PBEsol predicts that orthorhombic Cu2PbS2Se (space group No. 44) has a Debye temperature Θ_D from the average sound velocity of 196.3 K.

LDA predicts that hexagonal FeB (space group No. 187) (+2.25% biaxial strain in the (11-20) plane, other dimensions held) has a minimum optical phonon frequency ω_min at the Γ point (imaginary modes negative) of 547.9 cm^-1.

HSE06 predicts that In4S2Te3Se (space group P1) (+2% biaxial strain in the (010) plane) (remark: without LO-TO splitting) has a highest optical phonon frequency at Γ of 343 cm^-1.

OFR2 predicts that rhombohedral K3Ag3Sb2 (space group No. 166) has a m_e* of 0.26 m_e.

LDA gives rhombohedral Sn2Zn3SSe4 (space group No. 160) a computed bandgap energy of 0.00 eV.

PBEsol gives chalcopyrite CdSiAs2 (space group No. 122) (+3% shear strain between [110] and [001]) a strain-induced change in total energy of 2.925 meV per atom and a stress in shear of 1.320 GPa.

LDA+SOC predicts that rhombohedral ZnSnTe2 (space group No. 166) has a formation enthalpy of -0.20 eV atom⁻¹.

r2SCAN gives trigonal Al2In2P3As (space group No. 156) a minimum optical phonon frequency ω_min at the Γ point (imaginary modes negative) of 48.64 cm^-1.